formula	case	functional	remark	BE(Pd 3d5/2) relative to the Fermi edge with single-line experimental calibration [eV]	Pd 3d5/2 CLS relative to the substrate component [eV]	initial-state contribution to the Pd 3d5/2 core-level shift relative to the substrate peak [eV]	final-state contribution to the Pd 3d5/2 core-level shift relative to the substrate peak [eV]
pristine palladium (111) substrate	surface Pd atom (bonded to 9 Pd, and to 2 C of the adsorbate; 0.1 Å above the adsorbate-free surface's top heavy atom; one of 2 alike) beside intact adsorbed aniline, at a coverage of 0.95/nm²	r2SCAN ΔSCF on r2SCAN+rVV10 geometries	its lab check passed, but had no case like this	335.72	0.63	0.32	0.31